| compound | system | functional | remark | result |
|---|---|---|---|---|
| reaction Si2H6* + F* → SiH3SiH2* + HF* on Si-terminated PtSi(011) (axes b < a < c) precovered with 5.1 F per nm² | 1.58 nm² of surface per periodic cell | optB88-vdW//rev-vdW-DF2 | the same calculation in rev-vdW-DF2 missed its lab check on clean surfaces' barriers; the surface itself rearranges; only an estimate, as no saddle converged | activation energy of the reverse reaction from the separately adsorbed products 1.18 eV |
| the reaction HCOOH* → COOH* + H* on Ru(0001) precovered with 1.3 hfac per nm² | 1.59 nm² cell, hfac: hexafluoroacetylacetonate | RPBE//rev-vdW-DF2 | - | activation energy of the reverse reaction from the separately adsorbed products 0.98 eV |
| HCOOH(ads) → HCOO(ads) + H(ads) on Mo(321) at a (CH₃)₃CN precoverage of 3.0 nm⁻² | 1.67 nm² of surface per periodic cell | RPBE//rev-vdW-DF2 | the layer rearranges into a higher form than its reference, and a lower one may exist; the layer has a lower arrangement that the search missed; counts from the reactant's rearranged layer; the search may have missed a lower arrangement of the layer | activation energy of the reverse reaction from the separately adsorbed products 2.65 eV |
| the reaction SiH2Cl2* → SiHCl2* + H* on Ni-terminated δ-Ni2Si(100) (axes b < a < c) precovered with 2.9 PF3 per nm² | 1.05 nm² cell | optB88-vdW//rev-vdW-DF2 | the same calculation in rev-vdW-DF2 missed its lab check on clean surfaces' barriers; the layer rearranges into a higher form than its reference, and a lower one may exist | activation energy of the reverse reaction from the separately adsorbed products 0.35 eV; transition-state energy relative to the gas-phase reactant -1.42 eV; transition-state destabilisation relative to the clean surface, both energies referenced to the gas (positive = less stable) 0.22 eV |
| I transfer to the surface (SiH₂I₂* → SiH₂I* + I*) on the Si-terminated (112) slab of tetragonal MoSi₂ with a preadsorbed Mo layer of 19.4 atoms nm⁻² | 1.24 nm² of surface per periodic cell | rev-vdW-DF2 | this method missed its lab check on clean surfaces' barriers; the surface itself rearranges; the layer rearranges into a lower form than its reference; an adsorbed state may be short-lived; the path may rise further; only an estimate, as no saddle converged; a reactant or product has no intact minimum; further bonds break past the saddle | activation energy of the reverse reaction from the separately adsorbed products 3.92 eV |
| reaction CHC* → CH* + C* on Ru/Si-terminated CsCl-type RuSi(110) precovered with 14.4 Si per nm² | 0.97 nm² of surface per periodic cell | r2SCAN+rVV10//rev-vdW-DF2 | the same calculation in rev-vdW-DF2 missed its lab check on clean surfaces' barriers; the surface itself rearranges; an adsorbed state may be short-lived | activation energy of the reverse reaction from the separately adsorbed products 2.80 eV |